With DFT-HSE06, we obtain for Mn(H₂PO₄)₂·4H₂O (P1̄) an electronic permittivity of 2.32, a refractive index of 1.52, a birefringence of 0.038, a reflectance below the gap of 0.043 and an electronic polarisability of 17.3 Å³ per formula unit.
Calculations on SrZnSe₂O₆ (P2₁/c) with DFT-HSE06 yield an electronic permittivity of 2.93, a refractive index of 1.71, a birefringence of 0.024, a reflectance below the gap of 0.069 and an electronic polarisability of 14.7 Å³ per formula unit.
Calculations on Zn₂SiO₄ (I4̄2m) with DFT-HSE06 yield an electronic permittivity of 2.88, a refractive index of 1.70, a birefringence of 0.010, a reflectance below the gap of 0.067 and an electronic polarisability of 7.91 Å³ per formula unit. Measurements on Zn2SiO4 (willemite, R-3) find a refractive index of 1.691 (at 589 nm). Measurements on Zn2SiO4 (β) find a size of the birefringence of 0.009 (at 589 nm).
Calculations on K₂C₄O₂S₂·2H₂O (P2₁/c) with r2SCAN and r2SCAN+rVV10 yield an electronic permittivity of 3.46, an ionic permittivity of 2.39, a refractive index of 1.86, a birefringence of 0.576, a reflectance below the gap of 0.091 and an electronic polarisability of 24.1 Å³ per formula unit.
Calculations on Ti₂K₂O₅ (C2/m) with DFT-r2SCAN (remark: has imaginary modes) yield an electronic permittivity of 3.35, a refractive index of 1.83, a birefringence of 0.115, a reflectance below the gap of 0.086, an electronic polarisability of 14.7 Å³ per formula unit and a highest polar longitudinal frequency of 937 cm-1.
Calculations on Bi2OF4 (C2/c) with DFT-HSE06 yield an electronic permittivity of 3.64, a refractive index of 1.91, a birefringence of 0.062, a reflectance below the gap of 0.098 and an electronic polarisability of 11.0 Å³ per formula unit.
Calculations on BiTlSe₂ (R3̄m) with DFT-HSE06 yield an electronic permittivity of 16.0, a refractive index of 4.00, a birefringence of 0.129, a reflectance below the gap of 0.360 and an electronic polarisability of 23.5 Å³ per formula unit.
With DFT-r2SCAN, we obtain for MgSrF₄ (Cmcm) (remark: has imaginary modes) an electronic permittivity of 2.09, a refractive index of 1.44, a birefringence of 0.026, a reflectance below the gap of 0.033, an electronic polarisability of 5.14 Å³ per formula unit and a highest polar longitudinal frequency of 653 cm-1.
With DFT-HSE06, we obtain for MgV₂O₁₀P₂ (C2/m) an electronic permittivity of 3.07, a refractive index of 1.75, a birefringence of 0.090, a reflectance below the gap of 0.075 and an electronic polarisability of 17.1 Å³ per formula unit.
Calculations on SnTa₃P₆O₂₄ (R3) with PBEsol+U yield an electronic permittivity of 3.42, an ionic permittivity of 7.35, a refractive index of 1.85, a birefringence of 0.028, a reflectance below the gap of 0.089 and an electronic polarisability of 52.0 Å³ per formula unit.
With DFT-HSE06, we obtain for SrZn2F6 (P-31m) an electronic permittivity of 2.11, a refractive index of 1.45, a birefringence of 0.020, a reflectance below the gap of 0.034 and an electronic polarisability of 8.18 Å³ per formula unit.
Calculations on La₃Se₄O₁₂F (P6₃mc) with DFT-HSE06 yield an electronic permittivity of 2.83, a refractive index of 1.68, a birefringence of 0.013, a reflectance below the gap of 0.065 and an electronic polarisability of 33.2 Å³ per formula unit.
With DFT-HSE06, we obtain for SnNa₂TeO₆ (P3̄1c) an electronic permittivity of 2.98, a refractive index of 1.73, a birefringence of 0.193, a reflectance below the gap of 0.071 and an electronic polarisability of 12.5 Å³ per formula unit.
Calculations on Cu₂SiSe₃ (Cc) with DFT-r2SCAN yield an electronic permittivity of 10.3, an ionic permittivity of 1.94, a refractive index of 3.21, a birefringence of 0.242, a reflectance below the gap of 0.276 and an electronic polarisability of 22.4 Å³ per formula unit.
With DFT-r2SCAN, we obtain for half-Heusler SnPtZr an electronic permittivity of 15.6, an ionic permittivity of 4.11, a refractive index of 3.95, a birefringence of 0.000, a reflectance below the gap of 0.355 and an electronic polarisability of 12.8 Å³ per formula unit.
Calculations on CoBr₂·2H₂O (C2/m) with r2SCAN+U+rVV10 and PBEsol+U yield an electronic permittivity of 3.54, an ionic permittivity of 5.08, a refractive index of 1.88, a birefringence of 0.164, a reflectance below the gap of 0.094 and an electronic polarisability of 13.3 Å³ per formula unit.
Calculations on CuS₂O₅ (C2/c) with DFT-HSE06 yield an electronic permittivity of 3.15, a refractive index of 1.77, a birefringence of 0.187, a reflectance below the gap of 0.078 and an electronic polarisability of 10.7 Å³ per formula unit.
Calculations on α-BiBr (C2/m) with r2SCAN and r2SCAN+rVV10 yield an electronic permittivity of 7.90, an ionic permittivity of 11.2, a refractive index of 2.81, a birefringence of 0.526, a reflectance below the gap of 0.226 and an electronic polarisability of 11.5 Å³ per formula unit.
Calculations on InScS₂ (P6₃/mmc) with DFT-r2SCAN yield an electronic permittivity of 9.70, an ionic permittivity of 50.8, a refractive index of 3.11, a birefringence of 0.133, a reflectance below the gap of 0.264 and an electronic polarisability of 16.0 Å³ per formula unit.
Calculations on CdCsPO₄ (P2₁) with DFT-HSE06 yield an electronic permittivity of 2.63, a refractive index of 1.62, a birefringence of 0.020, a reflectance below the gap of 0.056 and an electronic polarisability of 10.4 Å³ per formula unit.
Calculations on Sn₃Ca₂O₈ (C2/m) with DFT-HSE06 yield an electronic permittivity of 3.30, a refractive index of 1.82, a birefringence of 0.127, a reflectance below the gap of 0.084 and an electronic polarisability of 18.7 Å³ per formula unit.
Calculations on ZnLi₂Ge (F4̄3m) with DFT-r2SCAN yield an electronic permittivity of 21.7, an ionic permittivity of 10.2, a refractive index of 4.66, a birefringence of 0.000, a reflectance below the gap of 0.418 and an electronic polarisability of 11.8 Å³ per formula unit.
Calculations on MnNaAs (P4/nmm) with r2SCAN and HSE06 yield an electronic permittivity of 7.68, an ionic permittivity of 4.25, a refractive index of 2.77, a birefringence of 0.404, a reflectance below the gap of 0.221 and an electronic polarisability of 10.1 Å³ per formula unit.
With DFT-HSE06, we obtain for HfBa₂Se₂S₂ (I4/mmm) an electronic permittivity of 6.31, a refractive index of 2.51, a birefringence of 0.057, a reflectance below the gap of 0.185 and an electronic polarisability of 30.4 Å³ per formula unit.
Calculations on CaSr₂F₆ (Immm) with DFT-HSE06 yield an electronic permittivity of 2.11, a refractive index of 1.45, a birefringence of 0.001, a reflectance below the gap of 0.034 and an electronic polarisability of 8.84 Å³ per formula unit.
With DFT-r2SCAN, we obtain for NbInBi₂O₇ (Imma) (remark: has imaginary modes) an electronic permittivity of 6.36, a refractive index of 2.52, a birefringence of 0.094, a reflectance below the gap of 0.187, an electronic polarisability of 23.2 Å³ per formula unit and a highest polar longitudinal frequency of 706 cm-1.
With DFT-r2SCAN, we obtain for AlZrSbO6 (P42nm) an electronic permittivity of 4.04, an ionic permittivity of 12.3, a refractive index of 2.01, a birefringence of 0.115, a reflectance below the gap of 0.112 and an electronic polarisability of 12.0 Å³ per formula unit.
With DFT-r2SCAN, we obtain for TlScS₂O₈ (P3̄m1) (remark: has imaginary modes) an electronic permittivity of 2.78, a refractive index of 1.67, a birefringence of 0.020, a reflectance below the gap of 0.063, an electronic polarisability of 17.0 Å³ per formula unit and a highest polar longitudinal frequency of 1275 cm-1.
Calculations on Sr3FeScO6 (R-3c) with DFT-HSE06 yield an electronic permittivity of 3.90, a refractive index of 1.98, a birefringence of 0.135, a reflectance below the gap of 0.107 and an electronic polarisability of 17.7 Å³ per formula unit.
Calculations on inverse spinel In₂MgO₄ (Imma) with DFT-r2SCAN yield an electronic permittivity of 3.99, an ionic permittivity of 6.19, a refractive index of 2.00, a birefringence of 0.030, a reflectance below the gap of 0.111 and an electronic polarisability of 10.5 Å³ per formula unit.
With DFT-HSE06, we obtain for BeSeO3·H2O (P212121) an electronic permittivity of 2.71, a refractive index of 1.65, a birefringence of 0.092, a reflectance below the gap of 0.060 and an electronic polarisability of 7.14 Å³ per formula unit.
With r2SCAN and r2SCAN+rVV10, we obtain for Bi₂Sr₃Te₂S₄ (R3̄m) an electronic permittivity of 8.36, an ionic permittivity of 18.2, a refractive index of 2.89, a birefringence of 0.593, a reflectance below the gap of 0.236 and an electronic polarisability of 55.0 Å³ per formula unit.